Simulation summary

| Formula | Case | Functional | Remark | Result |
|---|---|---|---|---|
| the reaction CH3OH* → CH3O* + H* on Rh(211) precovered with 2.8 CH2CHCH2 per nm² | 1.07 nm² cell | harmonic transition-state theory on rev-vdW-DF2 | this method missed its lab check on clean surfaces' barriers; any barrier to entering the layer is left out | log10 of the reactive sticking coefficient at 300 °C, neglecting site blocking by the layer -3.4 |
| extra Co atom in organosilicate glass (SiCOH) with CH2 as a quarter of its bridges | EF = Eg/2 above the VBM | PBEsol on r2SCAN geometries | not checked against measurements; the glass is a bond-switching model | energetically favoured charge state 1 e |
| bare Mo(110) | band of the symmetric Mo-F stretch of F bonded to three Mo (one mode per cell) at the reacting site before the step WF5* → WF4* + F* (earlier: WF6 dissociates at its bond to F), 1.1 nm² cell | r2SCAN+rVV10 | not checked against measurements | IIR per cell (E ⊥ surface) 2.1 km/mol |
| amorphous In-Ga-Zn oxide (In:Ga:Zn = 2:1:1) | H atom (neighbours In at 1.73 Å (which has 4 O); nearest O at 2.43 and 2.69 Å) at an O vacancy holding two H (charge 0; as two H on metals; the missing O was bonded to 3 In; nearest metals In at 1.9 Å, In at 2.1 Å, In at 2.3 Å, In at 3.1 Å and Ga at 3.4 Å) | HSE06 on r2SCAN geometries | such values missed their lab check, which had only other elements; a learned potential made the glass | quadrupolar coupling C_Q(²H) 0.059 MHz; asymmetry ηQ of the quadrupole coupling tensor 0.06 |
| Ge(100)-(2×1) with one OH and one H coadsorbed on each dimer in a non-alternating arrangement along the row | surface Ge atom (bonded to 3 Ge, and to O of the adsorbate; 1.7 Å below the adsorbate-free surface's top heavy atom) beside reacted CO (turned into CHO2 (with OH from the slab, on Ge)), adsorbed at an areal density of 0.78/nm² | PBEsol ΔSCF on r2SCAN+rVV10 geometries | a 3p hole stands in for the 3d one; other products may be lower | Ge 3d5/2 BE (vs. E_vac of the adsorbate-free surface, one-point calibration to experiment) 34.50 eV; Ge 3d5/2 CLS relative to the substrate component 0.63 eV |
| (110)-oriented silicon with hydrogen surface termination outside the reaction site | band of the Si-Cl stretch of Cl bonded to Si (one mode per cell) at the reacting site after the step SnCl4(g) → SnCl3* + Cl* (at two bonded surface atoms (bare Si and bare Si)), lateral cell size 1.3 nm² | DFT (PBEsol) | the product may have lower forms | avg. bond length (stretching bonds) 2.083 Å |
| thermal ALD of CoSi2 on Co/Si-terminated CoSi2(110) from CoCl2, then SiH2Cl2 | doses: 10 Pa for 2 s then 100 Pa for 10 s, with 5 s purges | a mean-field microkinetic model on optB88-vdW//rev-vdW-DF2 (worse than guessing on published processes) | this model missed its lab check; growth may be false or begin too cold, as the functionals may put it too far downhill; growth from the precursor alone may be false; some by-products' volatility is assumed; saturation is unsure, as dense layers rebuild the surface; unlimited, CVD-like growth from an endless supply of gas, with solid CoCl2 favoured; the amount may depend on the film's assumed reach | net Co GPC at 200 °C 32 atoms/nm²; net Si GPC at 200 °C 64 atoms/nm² |
| adsorbate-free rutile-type GeO2(110) | ordered monolayer of the sulfonic acid C18H38O3S (R-SO3H → RSO3* + H*, R = octadecyl, H* on a surface anion), molecular coverage 2.8 nm⁻², 1 per periodic cell | rev-vdW-DF2 | not checked against measurements; sensitive to the slab's thickness | reaction energy per molecule relative to the uncoated surface and gas-phase molecules (negative = favorable) -3.66 eV; energy change per unit area on reaction of the gas with the uncoated surface (negative if energy is released) -10.3 eV/nm² |